Simulation summary

According to EV93, the Ba2ZnBi2 (100) surface (Cmc2_1) (thickness t = 7.3 Å) has an electron affinity of 2.5 eV.
According to r2SCAN, a phosphorus dopant on an antimony site (PSb) in cubic Ti3Sb (1-in-8 replacement) has a density of states within about 0.4 eV of the Fermi level of 1.300 states/eV per atom.
At the LDA level, an arsenic dopant on a germanium site (AsGe) (site 1 of 5) in Sn3Si3CGe5 (Cm) (1-in-15 replacement) shows a density of states within about 0.4 eV of the Fermi level of 0.150 states/eV per atom.
At the vdW-DF3-opt2 level, a lithium dopant on a copper site (LiCu) in Ag5Cu (Amm2) (1-in-6 replacement) shows a density of states within about 0.4 eV of the Fermi level of 0.280 states/eV per atom.
At the optB88-vdW level, Sn4SbP2 (R-3m) shows a density of states within about 0.2 eV of the Fermi level of 0.357 states/eV per atom.
At the HSE06 level, Ca2AgGaSe4 (I-42m) shows a volume of 30 Å³ per atom.
At the LDA level, the HfNi2Te3 (001) surface (C2/m) (thickness t = 7.1 Å) (remark: doubtful: it includes the strain energy of another functional's geometry) shows a surface energy of 0.6 J/m².
At the EAM (force field) level, the CoPdNi2 (110) surface (P4/mmm) (thickness t = 9.1 Å) shows a surface energy of 1.8 J/m².
According to HSE12s, Zr6RuTe2 (P-62m) has a volume of 21 Å³ per atom.
At the r2SCAN level, the Ta3Ga2N (001) surface (P4_132) (thickness t = 3.5 Å) shows a surface energy of 2.5 J/m².
According to LAK, Ge substituting for Al (5-fold site) in LaAl3Si (I4mm) (1 in 15) has a density of states within about 0.4 eV of the Fermi level of 0.398 states/eV per atom.
At the r2SCAN+D3(BJ)+SOC level, ordered Cd0.8Hg0.2S0.8Te0.2 (Imm2) (remark: doubtful: it includes the strain energy of another functional's geometry) shows a formation energy of -0.6 eV per atom.